Simulation summary

rVV10 run on Sb2SSeI2 in #6, 2D slab, layer count 1 finished: electron effective mass = 0.31 m_0
HISS run on LiAgPbMnCl6 in #146 finished: electron effective mass = 1.07 m_0
DFT-LDA run on Al4GaN3As2 in #1 (remark: doubtful) finished: electron effective mass = 0.30 m_0
GGA-PBEsol run on C16N8H48Br3Cl in #1 finished: electron effective mass = 1.03 m_0
r²SCAN run on Li2AlGaSeTe3 in P1 finished: electron effective mass = 0.56 m_0
r²SCAN run on Fe4As4TeSe3 in #1 (remark: doubtful) finished: electron effective mass = 1.96 m_0
r²SCAN+D3(BJ) run on CaMgP2Se6 in #146, 2D slab, 2-layer-thick film finished: electron effective mass = 0.47 m_0
HISS run on MgY2GeO6 in #148 finished: electron effective mass = 0.88 m_0
vdW-DF-C09 run on In4Se3S, sheet finished: electron effective mass = 0.20 m_0
DFT-LDA run on MgHgZn2Te2Se2 in P1 finished: electron effective mass = 0.07 m_0
HISS run on GaAl4PSb4 in Imm2 finished: electron effective mass = 0.20 m_0
r²SCAN run on Bi3SbO2S4 in #8 (remark: doubtful) finished: electron effective mass = 0.50 m_0
rVV10 run on cadmium bromide in #186, 2D slab, 4-layer-thick film finished: electron effective mass = 0.26 m_0
rev-vdW-DF2 run on LuInI6 in #5, 2D slab, layer count 1 (remark: doubtful) finished: electron effective mass = 0.59 m_0
GGA-PBEsol run on SrS6 in #15 (remark: doubtful) finished: electron effective mass = 1.03 m_0
GGA-PBEsol run on MgCd3Sn2O8 in Pm finished: electron effective mass = 0.18 m_0